Computed values

Formula  Space group  System  Method  Remark  Result
Mo3W2Ta2P7  P3m1  -  PBEsol+SOC  -  electronic density of states near the Fermi level (within about 0.4 eV) 0.357 states/eV per atom
Sn4Au3AgLa2  P-4m2  neutral missing La atom, 30-atom supercell, referenced to the pure elements  PBEsol  -  E_form 3.63 eV
Pd3ZnIn2  P4/mmm  -  LDA  doubtful: it includes the strain energy of another functional's geometry  formation energy -0.49 eV atom⁻¹
Ni9TiSb2  P4/mmm  neutral missing Ti atom, 48-atom supercell, referenced to the pure elements  PBEsol  -  E_form 3.46 eV
IrLa2(10-10) surface  P-3m1  film 14.6 angstroms in thickness  r2SCAN+SOC  -  specific surface energy 0.91 J/m2
Nb3IrPt2  P4/mmm  -  r2SCAN+SOC  -  calculated E_gap 0.00 eV
AgNb  Pm-3m  -  PET-OMAD-S (machine-learned potential)  -  volume per atom 17.4 Å^3/atom
SnRh3  P63/mmc  neutral Rh-on-Sn antisite defect, 24-atom simulation cell  r2SCAN  -  electronic density of states near the Fermi level (within about 0.4 eV) 0.980 states/eV per atom